| formula | space group | case | method | remark | result |
|---|---|---|---|---|---|
| 4H-SiC | P6_3mc | O_C–Ti_Si complex, 4H polytype, charge -1, spin 1/2, on the hexagonal site of C and the quasi-cubic site of Si, about Cs symmetry, nucleus: Si with 4 C at 1.84 to 1.89 Å, 3.32 Å from the atom with the most spin, mean of 2 alike | PBEsol on HSE06 geometries | - | Voronoi spin population of the atom 0.009 electrons |
| NbSi2 | P6222 | Cr on Si's site, rich limits set by the pure elements or spontaneous vacancies, ignoring other compounds | PBEsol on r2SCAN geometries | not checked against measurements | solution energy of Cr under Nb-rich conditions, relative to bulk Cr 1.34 eV; solution energy of Cr under Si-rich conditions, relative to bulk Cr 2.33 eV |
| Nb(110) with a terrace F density of 3.3 per nm² | - | etch step *NbF + *F → NbF2(g) (the Nb is an adatom, and takes F from the terrace), 1.23 nm² cell | r2SCAN+rVV10 | - | r(Nb-F) at the TS, bond formed 2.60 Å; lower-bound estimate of the imaginary harmonic frequency at the transition state 122 cm⁻¹ |
| cubic Si | Fd-3m | Si-site N at a full 60° dislocation, Burgers vector 1/2⟨110⟩, line along ⟨110⟩, glide plane (111), core structure: glide set, with a 5/7 ring and its core atoms paired along the line, one defect per 15.4 Å of line | dielectric-dependent r2SCAN hybrid on r2SCAN geometries | the same calculation in r2SCAN missed its lab check | Eb to the dislocation (q = 0, Eb > 0 attractive) 2.20 eV |
| CF3C(O)O(a) → CF3CO(a) + O(a) on the Rh(100) facet | - | - | RPBE//rev-vdW-DF2 | - | forward barrier Ea,fwd, referenced to the adsorbed reactant 1.19 eV |
| otherwise H-covered Ge(110) | - | reaction Si2Cl6(g) → SiCl3* + SiCl3* (dissociative adsorption) at two bonded surface atoms (bare Ge and bare Ge), 1.36 nm² cell | RPBE//r2SCAN+rVV10 | not checked against measurements | reactant adsorption energy (negative if bound) 0.34 eV; product energy referenced to the separated reactants 0.42 eV |
| HfZrO4 | Pc | Ga on Hf's site next to W on Hf's site, polar orthorhombic phase, Hf and Zr in alternate (001) planes, charge -2, spin 3/2, about C1 symmetry, nucleus: O with 1 Zr at 2.11 Å, 1 Hf at 2.12 Å and 1 W at 2.12 Å, 2.12 Å from the atom with the most spin | PBEsol on HSE06 geometries | - | ¹⁷O A_iso 1.14 MHz; ¹⁷O anisotropic hfi parameter (A∥ − a)/2 1.52 MHz; Voronoi spin population of the atom 0.097 electrons |
| c-In2O3 | - | La_In, C2-symmetric In site, charge +2, no free-carrier scattering | HSE06 (partly with r2SCAN force constants) + T-matrix and Boltzmann transport | the same calculation in r2SCAN missed its lab check on dopants that give free carriers; the defect's scattering is probably a little low; rough, as it's largely extrapolated to long waves | lattice thermal conductivity (LTC) with 1 × 10^21 defects/cm^3 at T = 300 K 4.16 W/mK |
| non-crystalline In-Ga oxide of metal composition In:Ga = 1:2 | - | O atom (bonded to 1 In and 2 Ga; 3.08 Å from the defect) at an O vacancy holding one H (charge +1; as H on metal; the missing O was bonded to 2 In and 2 Ga; nearest metals Ga at 1.9 Å, In at 2.1 Å, In at 2.3 Å, Ga at 2.5 Å and Ga at 3.7 Å) | r2SCAN | such values missed their lab check; a learned potential made the glass; the structure isn't a minimum in HSE06 | ¹⁷O quadrupole coupling C_Q (eQV_zz/h) 3.82 MHz; asymmetry ηQ of the quadrupole coupling tensor 0.41 |
| amorphous Ga-Zn oxide (Ga:Zn = 2:1) | - | H atom (of a hydroxyl; nearest O at 1.008 and 1.65 Å; its O has Ga at 2.00 Å (which has 4 O), Zn at 2.01 Å (4 O), Ga at 2.19 Å (3 O)) at interstitial H (charge -1; as a hydroxyl; nearest metals Ga at 2.5 Å, Zn at 2.5 Å, Ga at 2.5 Å, Ga at 2.7 Å and Ga at 2.8 Å) | r2SCAN | such values missed their lab check, which had only other elements; a learned potential made the glass; metals trap two of the electrons | ²H quadrupole coupling C_Q (eQV_zz/h) 0.176 MHz; asymmetry ηQ of the quadrupole coupling tensor 0.09 |
| cubic intermetallic ScAl | Pm-3m | Sb_Sc | r2SCAN | - | Bader charge on Sb -1.21 e; μ(Sb) 0 μB; defect relaxation volume 5.0 Å^3; nearest Sb–Al separation 3.04 Å; nearest Sb–Sc separation 3.10 Å |
| OH-terminated α-cristobalite SiO2(101) with 4.9 single Si-OH groups per nm² | - | band of the Mo-Cl stretch of Cl bonded to Mo (one mode per cell) at the reacting site after the step O-MoCl4* + AlEt3 → O-MoEtCl3* + AlEt2Cl (earlier: MoCl5 binds at O-H and loses Cl as HCl), 1.6 nm² cell | rev-vdW-DF2 | such values missed their lab check in r2SCAN+rVV10; the product may have lower forms; less sure, as it couples to atoms that were held | band position (harmonic approximation) 407 cm⁻¹ |
| Zr(NMe2)4 adsorbed on bare hexagonal La2O3(0001) | - | coverage 0.83 per nm², intact | rev-vdW-DF2//r2SCAN+rVV10 | not checked against measurements | Ead (negative values indicate attraction to the surface) -2.20 eV |
| sapphire (Al2O3) | - | Si_Al, net spin 1 μB at charge -2 and 0 μB at charge -3 | HISS | - | ΔQ in the one-dimensional configuration coordinate diagram (-2/-3) 5.41 amu^½ Å; largest shift in atomic position between the relaxed -2 and -3 charge states 0.79 Å |
| oxidation of the Ge-Ge bond of cluster-model SiGe, Ge(GeH3)(SiH3)(OH)-GeH3, by peracetic acid (PAA) in water | - | 3 further explicit waters, etchant at 1 mol/L, one-step oxidation | ωB97M-V/SMD//B3LYP-D4 | this method missed its lab check; the change with temperature is unreliable; ωB97M-V's barriers for Ge and SiGe are far above those from measured etch rates | log10 k (Eyring, per bond, k in s⁻¹, 80 °C, 1 M etchant) -6.5 |
| antipolar orthorhombic (Pbca) HfO2 with La on 6.25% of the cation sites and Ta on 6.25% of the cation sites | - | clamped to the polar phase's (001) plane at -2% biaxial strain, in its own lowest orientation, one quasi-random Hf28La2Ta2O64 cell | HSE06 on r2SCAN+rVV10 geometries | not checked against measurements | computed energy band gap (counting any defect levels) 5.18 eV |
| m-phase HfO2(010) film between TiN(001) contacts with 7.5 added oxygen atoms per square nanometer | - | O atom (bonded to 2 Ti at 1.92 to 2.11 Å and 1 Hf at 2.07 Å; 2.9 Å from the defect's centre; 1.8 Å into the monoclinic HfO2(010) from the electrode's outer plane) at N on O's site (1.5 Å into the monoclinic HfO2(010) from the electrode's outer plane) in a stack | r2SCAN | one small model of the interface; includes a wider rearrangement of the stack | O Bader charge (ground state) -1.20 e; number of extra electrons on the core-ionised atom in bands within approximately 1 eV of the Fermi level 0.00 |
| reaction Ni(dmap)2(g) + 5/3 Al(CH3)3(g) → NiAl(s) + 2/3 AlH2(dmap)(g) + 4/3 CH3N(CH3)CH2C(CH3)O(g) + 5 CH3(g) | - | dmap: 1-dimethylamino-2-propoxide | optB88-vdW//rev-vdW-DF2 | this method missed its lab check, putting depositions too far uphill | reaction energy without zero-point or thermal corrections 7.58 eV; Gibbs reaction energy at 200 °C, all gases at 1 bar each 3.68 eV; Gibbs reaction energy at 300 °C, all gases at 1 bar each 3.00 eV; Gibbs reaction energy at 400 °C, all gases at 1 bar each 2.33 eV |
| a free-standing (110) film of 6 cation layers cut from rutile (P42/mnm) TiO2 | - | 2×1 cell, bare, doped with 1 Mg for Ti and 1 O vacancy per 38 Å² cell, dopants in the middle layers | r2SCAN on r2SCAN+rVV10 geometries | not checked against measurements | solution energy (taking up rock-salt MgO and giving off rutile TiO2) 1.501 eV per Mg; absolute change in vacuum-level offset upon doping 0.35 eV |
| YF3(010) + 1 YF3 unit | - | reaction Y(CH3)* + F* + CH4(g) → Y(CH3)2* + HF(g) at the added Y atom (originally bonded to 6 F), 1.66 nm² cell | rev-vdW-DF2//r2SCAN+rVV10 | not checked against measurements | ligand uptake energy (negative = exothermic) 2.98 eV |
| W5Si3 | I4/mcm | W5Si3-type structure, in tension along [001], other stresses relaxed | r2SCAN | past the first instability in r2SCAN | length of the most stretched W–W bond at 22.5% tensile strain 3.024 Å; length of the most stretched W–W bond at 25% tensile strain 3.086 Å; length of the most stretched W–W bond at 27.5% tensile strain 3.148 Å; length of the most stretched W–W bond at 30% tensile strain 3.209 Å; length of the most stretched W–W bond at 32.5% tensile strain 3.271 Å; length of the most stretched W–W bond at 35% tensile strain 3.333 Å |
| ZrHCpCl2 adsorbed on Al-terminated D023-ZrAl3(110) | - | - | RPBE//rev-vdW-DF2 | the same calculation in rev-vdW-DF2 missed its lab check | formation energy ΔEf with respect to solid zirconium and gaseous CH4, HCl and H2 1.61 eV |
| hexagonal titanium aluminum nitride (Ti2AlN) | P6_3/mmc | vanadium-for-aluminum substitution | optB86b-vdW on r2SCAN geometries | - | μ(V) 0.45 μB |
| bare rutile SnO2(110) | - | ordered monolayer of the carboxylic acid C5H10O2 (R-COOH → RCOO* + H*, R = butyl, H* on a surface anion), 3.11 molecules per nm², 2 per cell | BEEF-vdW on rev-vdW-DF2 geometries | this kind of calculation missed its lab check; sensitive to the slab's thickness; such changes were mostly too negative | WF shift vs. uncoated substrate (flat-band vacuum-level step) -1.71 eV |